DFT results

## tin platinum sulfide SnPtS$_{4}$ in C2/m, #12
HSE06 results
strong optical absorption onset E$_{onset}$ at 10 μm⁻¹: 2.246 eV
reflectivity R(λ = 589 nm): 38.26 %
index of refraction at 589 nm: 4.242
589 nm extinction coefficient: 0.074
index of refraction at 193 nm: 2.232
193 nm extinction coefficient: 1.729